DFT results

Compound & System & Theory & Remark & Result \\
\hline
clean Ir(111) surface & band of the rock of CH3 bonded to C (mixed with the bend of CH bonded to two C and Ir; 3 modes per cell) at the reacting site after the step Pt(MeCp)Me3 → Pt(MeCp)Me2* + Me*, cell covering 1.0 square nanometres & r²SCAN+rVV10 & not checked against measurements; other bonds also changed, which the equation doesn't show; the product may have lower forms & infrared intensity per cell for polarization perpendicular to the surface 0.9 km/mol \\
a-InGaZnO (In:Ga:Zn = 1:3:6) & O atom (bonded to 1 Ga and 3 Zn; 2.94 Å from the defect) at an O vacancy with one H 2.9 Å away (charge -1; as H on metal; the missing O was bonded to 1 Ga and 2 Zn; the metals nearest to the vacant site are Ga at 1.5 Å, Zn at 1.7 Å, Zn at 1.8 Å, Zn at 2.7 Å and Ga at 3.3 Å) & HSE06 on r²SCAN geometries & such values missed their lab check; a learned potential made the glass; metals trap two of the electrons, and in HSE06 such forms are almost never as stable as charge +1 & C_Q(¹⁷O) -2.34 MHz \\
o-Hf0.5Zr0.5O2(100) on a-SiO2 & O atom (bonded to 1 Si at 1.63 Å, 1 Hf at 2.08 Å and 1 Zr at 2.34 Å; 3.2 Å from the defect's centre; at the interface) at an O vacancy with added F (charge 0; spin moment 1 μB; 0.7 Å into the orthorhombic Hf0.5Zr0.5O2 from the interface) in a stack & hybrid DFT (HSE06) & one small model of the interface; the alloy is an ordered stand-in & O IAO charge (ground state) -0.85 e \\
hydroxylated m-ZrO2(001) (7.5 μ-OH per nm²) & band of the skeletal bend at Mo bonded to Cl and five O (mixed with the antisymmetric Zr-O stretch of O bonded to Mo and two Zr; one mode per cell) at the reacting site after the step O-H* + MoO2Cl2 → O-MoO2Cl* + HCl, cell covering 1.1 square nanometres & rev-vdW-DF2 & not checked against measurements; the product may have lower forms; less sure, as it couples to atoms that were held & infrared intensity per cell for polarization perpendicular to the surface 11 km/mol \\